DFT results

When an H atom (neighbours Zn at 1.72 Å (which has 4 O), In at 2.13 Å (6 O); nearest O at 2.17 and 2.52 Å) with the most spin in its sphere at interstitial H (charge 0; as H on metal; nearest metals Zn at 1.7 Å, In at 2.1 Å, In at 2.7 Å, In at 3.1 Å and Ga at 3.3 Å) in InGaZnO4 with an amorphous structure is calculated with LAK on r2SCAN geometries (remark: a learned potential made the glass; the structure isn't a minimum in HSE06; this form is never the stable one in HSE06), the s-orbital spin population in the atom's PAW sphere is 0.195 electrons. When gaseous SiH(OH)3 (name: trihydroxysilane) is calculated with ωB97M-V//ωB97X-D3(BJ), the E(cation, optimized) − E(cation, neutral geometry) is -0.98 eV. When the product complex of the gas-phase reaction MoO2Br2 + Si(OCH3)(OSiH3)3 → MoO2(OSi(OSiH3)3)Br + CH3Br (singlet; second reactant: a molecular model of a methoxy group; surface modeled: silica) is calculated with PBE0-D3(BJ)//ωB97X-D3(BJ) (remark: not checked against measurements), the ΔH(298 K) relative to separated reactants is -53.2 kJ mol⁻¹. When atomic S adsorbed on α-cristobalite SiO2(101) with 2.4 OSiMe3 and 2.4 OH per nm² (coverage 0.61 per nm², reacted: CH3S (with CH3 from the surface, on Si)) is calculated with rev-vdW-DF2//r2SCAN+rVV10 (remark: not checked against measurements; one of several forms of this termination; other products may be lower), the reactive adsorption energy from the gas (negative if exothermic) is -3.33 eV. When the Co(CH2CHCH2)(CO)3 + H → Co(CO)3 + CH3CHCH2 reaction with all species adsorbed on Al/Co-terminated CoAl(110) is calculated with optB88-vdW//rev-vdW-DF2 (remark: this method puts whole depositions too far uphill), the reaction energy at infinite separation of the adsorbed species is -2.79 eV. We ran r2SCAN+rVV10 + SOC on Bi on Cl's site in free-standing monolayer BiOCl (remark: such values missed their lab check) and found that its ε(+/2+) − Ev is 1.37 eV, its Ec − ε(+/2+) is 1.48 eV, its absolute (+2/+1) transition level (vacuum level = 0) is -6.37 eV, its ε(0/+) − Ev is 1.86 eV, its Ec − ε(0/+) is 0.99 eV and its absolute (+1/0) transition level (vacuum level = 0) is -5.88 eV. We ran B2GP-PLYP-D3(BJ)//ωB97X-D3(BJ) on the loss of I⁻ from HfI2 on gas-phase electron attachment to leave neutral HfI (remark: not checked against measurements; spin-contaminated) and found that its thermochemical threshold at 0 K is 1.02 eV. We ran LAK on r2SCAN geometries on the 12 Ga atoms in amorphous oxide with a metal composition of In:Ga:Zn = 1:1:4 (defect-free, quenched sample 1) (remark: such values missed their lab check; a learned potential made the glass) and found that its avg. ⁷¹Ga QCC magnitude (C_Q, all sites) is 15.6 MHz and its mean abs(C_Q) of ⁷¹Ga (11 sites, Ga–O CN = 4) is 15.0 MHz. When the hcp Ru(0001) / Si-terminated fluorite NiSi2(111) junction (listed from the bottom up, matched at 13:7 surface cells, strained by up to 1.7%, each crystal's close-packed rows turned from the last one's by 5°) is calculated with PBEsol + Landauer transport (remark: the same calculation in r2SCAN missed its lab check on sharp joins of pure metals; an idealized interface), the resistance-area product is 2.32 fΩ m², the mean electron reflection probability for incidence from the lower Ru is 82.1 %, the averaged electron reflection probability from the overlying NiSi2 side is 55.4 % and the G/A (Landauer) is 0.2969 ×10¹⁵ S/m². We ran r2SCAN with HSE06 band edges on Ru incorporated on the Hf sublattice (Ru_{Hf}) in orthorhombic HfO2 (space group Pca21) (remark: such peaks were too low in GaN) and found that its PL band maximum ħω_max for radiative capture of a CBM electron in charge state 0 is 2.38 eV. When S-doped InAs (F-43m, 2.8×10²⁰ cm⁻³, 1.56% of As sites substituted) (periodic array of neutral dopants, at the undoped r2SCAN+rVV10 lattice, no spin-orbit coupling) is calculated with TASK on r2SCAN geometries (remark: not checked against measurements), the EF − EC (rigid-band approximation, undoped host at the same electron concentration) is 1.131 eV and the rigid-band density of states at the Fermi level of the undoped host at the same electron concentration is 1.2e+21 per eV per cm³. When the extrinsic stacking fault on (111) in ZnS (space group F-43m) is calculated with PBEsol on r2SCAN geometries (remark: not checked against measurements), the planar fault energy is 12.0 mJ/m².